DFT results

At the PET-MAD (a learned potential, unrelaxed) level, As for Ge in plane 3 (site 3, with 3 Ge and 1 Si as neighbours) at a contact of amorphous Ti0.33(Si,Ge)0.67 on Si0.5Ge0.5, sample 3 shows a segregation energy from the bulk of -0.00558 eV. According to r2SCAN (VASP, relaxed, force limit: 0.01, spin orbit: False), Sn_Ge at the a-Ti$_{0.50}$(Si,Ge)0.50/Si$_{0.5}$Ge$_{0.5}$ contact (plane 4, site 5, 1 Ge + 3 Si neighbours, wide sample 3) has a segregation energy from the bulk of 0.0374 eV, a shift of the electron barrier of -0.00721 eV and a volume added by the dopant of 5.18 Å³. At the HSE06 + SOC level, silicon contacted by amorphous Ti$_{0.50}$Si$_{0.50}$ (sample 5) with B in place of Si at site 2 of plane 5 (4 neighboring Si atoms) shows a segregation energy from the bulk of -0.731 eV and a shift of the electron barrier of 0.965 eV. At the r2SCAN (VASP, relaxed) level, silicon contacted by amorphous Ti$_{0.33}$Si$_{0.67}$ (sample 2) with In in place of Si at site 1 of plane 3 (4 neighboring Si atoms) shows a segregation energy from the bulk of -0.385 eV, a shift of the electron barrier of 0.301 eV and a volume added by the dopant of 2.10 Å³. According to r2SCAN (our DFT code, unrelaxed), the antimony dopant replacing silicon at site 3 of plane 2, next to 1 Ti, 2 Ge and 2 Si atoms, at the interface between Si$_{0.5}$Ge$_{0.5}$ and amorphous Ti$_{0.62}$(Si,Ge)0.38 (sample 2) has a segregation energy from the bulk of -0.732 eV and a shift of the electron barrier of -0.276 eV. According to PET-MAD (a learned potential, unrelaxed), P_Si at the a-Ti$_{0.33}$(Si,Ge)0.67/Si$_{0.5}$Ge$_{0.5}$ contact (sample 4, plane 5, site 1, neighbours: 1 Ge, 3 Si) has a segregation energy from the bulk of 0.0409 eV. According to PET-MAD (a learned potential, unrelaxed), Sb for Si in the film (site 1, with 3 Ti and 3 Si as neighbours) at a contact of amorphous Ti0.50Si0.50 on Si, sample 15 has a segregation energy from the bulk of -0.628 eV. According to HSE06 + SOC, the sulfur dopant replacing germanium at site 3 of plane 2, next to 1 Ti, 3 Ge and 1 Si atoms, in an amorphous Ti$_{0.50}$(Si,Ge)0.50 contact to Si$_{0.5}$Ge$_{0.5}$ (wide sample 5) has a segregation energy from the bulk of -1.46 eV and a shift of the electron barrier of -0.227 eV. At the r2SCAN (VASP, relaxed) level, C at void site 1 (no neighbors) in the film of an a-Ti$_{0.33}$Si$_{0.67}$/Si contact (sample 4) shows a segregation energy from the bulk of 0.868 eV, a shift of the electron barrier of -0.0968 eV and a volume added by the dopant of -4.26 Å³. According to PET-MAD (a learned potential, unrelaxed), Ga for Ge in plane 3 (site 3, with 2 Ge and 2 Si as neighbours) at a contact of amorphous Ti0.50(Si,Ge)0.50 on Si0.5Ge0.5, sample 10 has a segregation energy from the bulk of 0.0529 eV. At the PET-MAD (a learned potential, unrelaxed) level, P for Si in plane 1 (site 1, with 3 Ti and 3 Si as neighbours) at a contact of amorphous Ti0.50Si0.50 on Si, sample 7 shows a segregation energy from the bulk of -0.579 eV. At the PET-MAD (a learned potential, unrelaxed) level, the Al-on-Si substitution with 5 Ti and 3 Si neighbours in the film of the a-Ti$_{0.33}$Si$_{0.67}$-on-Si contact (site 6, sample 1) shows a segregation energy from the bulk of -0.434 eV.